Calculated properties

LaMg4Rh2 (P42/mnm) by r2SCAN => bare intraband plasma frequency ħω_p 3.81 eV, minimum unscreened ħω_p over polarizations 3.58 eV, lowest plasmon energy 11.07 eV, localised surface plasmon Q factor (−ε1/ε2) for 633 nm light 0.52, fraction of incident sunlight absorbed by an opaque specimen 34 %, daylight transmission at 10 nm thickness 26 %
Ta6CrRh (I4/mmm) by r2SCAN => bare intraband plasma frequency ħω_p 5.18 eV, minimum unscreened ħω_p over polarizations 3.87 eV, lowest plasmon energy 21.55 eV, localised surface plasmon Q factor (−ε1/ε2) for 633 nm light 0.27, fraction of incident sunlight absorbed by an opaque specimen 35 %, daylight transmission at 10 nm thickness 20 %
B2 CuTi (Pm3̄m) by r2SCAN => bare intraband plasma frequency ħω_p 4.23 eV, lowest plasmon energy 7.08 eV, fraction of incident sunlight absorbed by an opaque specimen 44 %, daylight transmission at 10 nm thickness 31 %, interband ε2 averaged over 800–2500 nm 33
Sr3Ag3Au2 (Cmcm) by r2SCAN => bare intraband plasma frequency ħω_p 3.29 eV, minimum unscreened ħω_p over polarizations 2.80 eV, lowest plasmon energy 7.04 eV, localised surface plasmon Q factor (−ε1/ε2) for 633 nm light 0.36, fraction of incident sunlight absorbed by an opaque specimen 38 %, daylight transmission at 10 nm thickness 36 %
Co3Ir2 (R-3m) by r2SCAN => bare intraband plasma frequency ħω_p 6.53 eV, minimum unscreened ħω_p over polarizations 5.19 eV, localised surface plasmon Q factor (−ε1/ε2) for 633 nm light 0.58, fraction of incident sunlight absorbed by an opaque specimen 28 %, daylight transmission at 10 nm thickness 17 %, bandwidth of hyperbolic dispersion 0.00 eV
hexagonal CuPaGe (P6̄m2) by r2SCAN => bare intraband plasma frequency ħω_p 1.01 eV, lowest plasmon energy 15.84 eV, localised surface plasmon Q factor (−ε1/ε2) for 633 nm light 0.01, fraction of incident sunlight absorbed by an opaque specimen 48 %, daylight transmission at 10 nm thickness 26 %, bandwidth of hyperbolic dispersion 0.00 eV
tetragonal Ga₄Cu₈Y (I4/mmm) by r2SCAN => bare intraband plasma frequency ħω_p 4.92 eV, minimum unscreened ħω_p over polarizations 4.67 eV, lowest plasmon energy 14.19 eV, localised surface plasmon Q factor (−ε1/ε2) for 633 nm light 0.70, fraction of incident sunlight absorbed by an opaque specimen 32 %, daylight transmission at 10 nm thickness 27 %
orthorhombic SnLaSb (Cmcm) by r2SCAN+rVV10 => bare intraband plasma frequency ħω_p 3.97 eV, minimum unscreened ħω_p over polarizations 2.92 eV, lowest plasmon energy 13.96 eV, localised surface plasmon Q factor (−ε1/ε2) for 633 nm light 0.22, fraction of incident sunlight absorbed by an opaque specimen 38 %, daylight transmission at 10 nm thickness 25 %
tetragonal RuNi₃Sc₄ (P4/mmm) by r2SCAN => bare intraband plasma frequency ħω_p 5.16 eV, minimum unscreened ħω_p over polarizations 4.86 eV, lowest plasmon energy 12.82 eV, localised surface plasmon Q factor (−ε1/ε2) for 633 nm light 0.13, fraction of incident sunlight absorbed by an opaque specimen 42 %, daylight transmission at 10 nm thickness 43 %
LaMg2Al2 (I4/mmm) by r2SCAN => bare intraband plasma frequency ħω_p 3.79 eV, minimum unscreened ħω_p over polarizations 3.52 eV, lowest plasmon energy 12.17 eV, localised surface plasmon Q factor (−ε1/ε2) for 633 nm light 0.13, fraction of incident sunlight absorbed by an opaque specimen 39 %, daylight transmission at 10 nm thickness 22 %
monoclinic Y₄Sb₂AsSe (P2/m) by r2SCAN+rVV10 => bare intraband plasma frequency ħω_p 3.67 eV, lowest plasmon energy 0.98 eV, width of the transparent window on the high-energy side of the plasmon 0.03 eV, fraction of incident sunlight absorbed by an opaque specimen 63 %, daylight transmission at 10 nm thickness 42 %, bandwidth of hyperbolic dispersion 0.00 eV
AuIn5 (C2/m) by r2SCAN => bare intraband plasma frequency ħω_p 7.24 eV, minimum unscreened ħω_p over polarizations 6.46 eV, lowest plasmon energy 11.00 eV, localised surface plasmon Q factor (−ε1/ε2) for 633 nm light 1.6, fraction of incident sunlight absorbed by an opaque specimen 16 %, daylight transmission at 10 nm thickness 15 %